Calculated properties

When a Bi dopant on a Ti site in ZnTi2N MAX phase (6.25% Bi) is calculated with HSE06, the density of states within about 0.4 eV of the Fermi level is 0.315 states/eV per atom.